Calculated properties

SrSm3Ni2O8 (space group Amm2) | PBE+U | formation enthalpy -2.84 eV per atom